Computed values

At the HSE level, a missing Al atom in corundum (aluminum oxide) shows a 300 K emission peak width (FWHM) for capture of a CBM electron by the -2 charge state of 0.88 eV.
According to r2SCAN with HSE06 band edges, C on N's site in Li3AlN2 (Ia-3) (site 24d at 0.22 0 0.25) has a PL band width W(300 K) for hole capture by the -1 state of 0.54 eV.
At the HSE level, a B-for-O substitution in C-type yttria (remark: further charges may be stable) shows a PL band width W(300 K) for hole capture by the +2 state of 0.62 eV.
According to r2SCAN with HSE06 band edges, S on O's site in magnesite (MgCO3) (R-3c) (remark: further charges may be stable) has a 300 K emission peak width (FWHM) for capture of a CBM electron by the +1 charge state of 0.79 eV.
According to r2SCAN with HSE06 band edges, a Fe-for-Si substitution in beta-silicon nitride has a PL band width W(300 K) for hole capture by the -2 state of 0.60 eV.
At the r2SCAN+rVV10 with HSE06 band edges level, a F-for-Te substitution in InGa<sub>2</sub>Te<sub>3</sub> (C2/m) (site 4i at 0.47 0 0.68) (remark: further charges may be stable) shows a 300 K emission peak width (FWHM) for capture of a CBM electron by the +1 charge state of 0.38 eV.
At the r2SCAN with HSE06 band edges level, antisite Ge on the La sublattice in La<sub>3</sub>CuGeS<sub>7</sub> (P6<sub>3</sub>) shows a 300 K emission peak width (FWHM) for capture of a CBM electron by the 0 charge state of 0.33 eV.
At the r2SCAN+rVV10 with HSE06 band edges level, a Cr-for-Ge substitution in Ge<sub>4</sub>Se<sub>3</sub>S (P-1) (site 2i at 0.24 0.62 0.62) shows a PL band width W(300 K) for hole capture by the -1 state of 0.23 eV.
At the HSE level, Mo on Hf's site in HfO2 (Pca21) shows a 300 K emission peak width (FWHM) for capture of a CBM electron by the +1 charge state of 0.71 eV.
According to HSE, the Ru interstitial in t-zirconium dioxide (remark: further charges may be stable) has a 300 K emission peak width (FWHM) for capture of a CBM electron by the +3 charge state of 0.65 eV.
According to r2SCAN with HSE06 band edges, N on O's site in MgBeO2 (Pna21) (site 4a at 0.11 0.15 0.43) has a 300 K emission peak width (FWHM) for capture of a CBM electron by the 0 charge state of 0.85 eV.
According to r2SCAN with HSE06 band edges, a Zr-for-La substitution in BaLa<sub>2</sub>ZnO<sub>5</sub> (I4/mcm) (remark: further charges may be stable) has a PL band width W(300 K) for hole capture by the 0 state of 0.59 eV.
According to r2SCAN with HSE06 band edges, a Co-for-Li substitution in Li<sub>4</sub>Ta<sub>3</sub>NbO<sub>12</sub> (R3) (site 3a at 0 0 0.75) (remark: further charges may be stable) has a 300 K emission peak width (FWHM) for capture of a CBM electron by the +3 charge state of 0.57 eV.
At the r2SCAN with HSE06 band edges level, Ge on Mg's site in ilmenite-type MgGeO3 (R-3) (remark: further charges may be stable) shows a PL band width W(300 K) for hole capture by the 0 state of 0.71 eV.
According to r2SCAN with HSE06 band edges, a missing Mg atom in Mg<sub>3</sub>SeS<sub>2</sub> (Immm) (site 2a at 0 0 0) (remark: further charges may be stable) has a 300 K emission peak width (FWHM) for capture of a CBM electron by the -1 charge state of 0.46 eV.
At the DD-RSH-CAM level, a Li-for-C substitution in 4H-silicon carbide (site 2a at 0 0 0.19) (remark: further charges may be stable) shows a 300 K emission peak width (FWHM) for capture of a CBM electron by the +2 charge state of 0.46 eV.
At the r2SCAN+rVV10 with HSE06 band edges level, a Pb-for-Bi substitution in Bi<sub>2</sub>WO<sub>4</sub>(TeO<sub>3</sub>)<sub>2</sub> (C2/c) (remark: further charges may be stable) shows a 300 K emission peak width (FWHM) for capture of a CBM electron by the 0 charge state of 0.53 eV.
At the r2SCAN with HSE06 band edges level, a missing N atom in Zn<sub>2</sub>SnSiN<sub>4</sub> (Pmn2<sub>1</sub>) (site 2a at 0 0.68 0.33) shows a 300 K emission peak width (FWHM) for capture of a CBM electron by the +2 charge state of 0.47 eV.
At the r2SCAN with HSE06 band edges level, a missing P atom in α-zinc diphosphide (P4<sub>3</sub>2<sub>1</sub>2) (site 8b at 0.01 0.02 0.37) shows a PL band width W(300 K) for hole capture by the -1 state of 0.32 eV.
According to r2SCAN with HSE06 band edges, a Fe-for-Sc substitution in Ba<sub>3</sub>Sc<sub>4</sub>O<sub>9</sub> (R-3m) (site 6c at 0 0 0.28) (remark: further charges may be stable) has a PL band width W(300 K) for hole capture by the -1 state of 0.61 eV.
According to r2SCAN with HSE06 band edges, a Li-for-Zn substitution in BaZn<sub>2</sub>(AsO<sub>4</sub>)<sub>2</sub> (P2<sub>1</sub>/c) (site 4e at 0.43 0.08 0.72) (remark: further charges may be stable) has a 300 K emission peak width (FWHM) for capture of a CBM electron by the 0 charge state of 0.74 eV.
At the r2SCAN with HSE06 band edges level, a La-for-Sr substitution in tetragonal Sr<sub>2</sub>ZnMoO<sub>6</sub> (remark: further charges may be stable) shows a PL band width W(300 K) for hole capture by the 0 state of 0.60 eV.
At the r2SCAN with HSE06 band edges level, La on Sr's site in SrCrO4 (I41/a) (remark: further charges may be stable) shows a PL band width W(300 K) for hole capture by the 0 state of 0.65 eV.
At the r2SCAN with HSE06 band edges level, Te on Sb's site in CuPdSbS3 (P212121) shows a PL band width W(300 K) for hole capture by the 0 state of 0.28 eV.
According to r2SCAN+rVV10 with HSE06 band edges, interstitial Zn in ZnTe (zinc telluride) (F-43m) has a PL band width W(300 K) for hole capture by the 0 state of 0.22 eV.
At the r2SCAN+rVV10 with HSE06 band edges level, a F-for-Te substitution in Mg<sub>3</sub>ZnTe<sub>4</sub> (P-43m) shows a PL band width W(300 K) for hole capture by the -1 state of 0.48 eV.
According to r2SCAN+rVV10 with HSE06 band edges, a Ba-for-Cs substitution in CsHoCdTe<sub>3</sub> (Cmcm) has a PL band width W(300 K) for hole capture by the -1 state of 0.43 eV.
At the r2SCAN with HSE06 band edges level, interstitial Mg in α-magnesium sulfate (remark: further charges may be stable) shows a PL band width W(300 K) for hole capture by the 0 state of 0.90 eV.
According to r2SCAN with HSE06 band edges, a Zr-for-Sc substitution in Sr<sub>2</sub>ScGaS<sub>5</sub> (Cmc2<sub>1</sub>) (remark: further charges may be stable) has a PL band width W(300 K) for hole capture by the 0 state of 0.35 eV.
At the r2SCAN with HSE06 band edges level, O vacancy in GaAl7O12 (R-3) (site 18f at 0.0 0.16 0.25) (remark: further charges may be stable) shows a 300 K emission peak width (FWHM) for capture of a CBM electron by the +2 charge state of 0.82 eV.
According to r2SCAN with HSE06 band edges, a missing O atom in Ge<sub>2</sub>ON<sub>2</sub> (Cmc2<sub>1</sub>) has a 300 K emission peak width (FWHM) for capture of a CBM electron by the +2 charge state of 0.82 eV.
According to r2SCAN+rVV10 with HSE06 band edges, antisite As on the Se sublattice in monoclinic arsenic selenide (site 4e at 0.13 0.62 0.6) (remark: further charges may be stable) has a 300 K emission peak width (FWHM) for capture of a CBM electron by the 0 charge state of 0.28 eV.